DFT results

HSE06 ΔSCF on r²SCAN+rVV10 geometries predicts that a surface Hf atom (bonded to 6 O, and to Cl of the adsorbate; 1.7 Å below the adsorbate-free surface's top heavy atom) beside reacted SiH3Cl (split into SiH3 (on Hf and O) and Cl (on Hf)) on (-111)-oriented monoclinic HfO2 after surface hydroxylation (2.3 × 10¹⁴ terminal and 2.3 × 10¹⁴ bridging OH groups/cm²) (surface coverage 0.76 nm⁻²) (remark: its lab check passed, but had no case like this; its calibration, in a metal, may not carry over; other products may be lower; less sure for a transition metal in a compound) has a Hf 4f7/2 core-electron binding energy (CEBE) from the adsorbate-free substrate's vacuum level on a scale anchored to one measured line of 21.41 eV.